compound	symmetry	system	method	result
ErRu2Sn	I4/mmm	-	HSE12s	mean density of states in a window of roughly ±0.4 eV centred on EF 0.643 states/eV per atom; degree of spin polarisation around EF -5.59 %; largest single-site spin moment (m_max) 3.049 μ_B
Hf₂Mn₃Ga	R-3m	Zr substituting for Hf (ZrHf), 1/8 substitution	GGA-PBEsol	substitutional energy 0.06 eV